Calculated properties

formula	case	method	maximum Si–H bond distance in the adsorbate [Å]	Si-Si bond length of the adsorbed species [Å]
adsorbed Si3H8 on the Ni/Si-terminated (111) surface of NiSi at a cyclopentadienyl precoverage of 1.9 nm⁻²	cell cross-section 1.54 nm^2	rev-vdW-DF2	1.50	2.35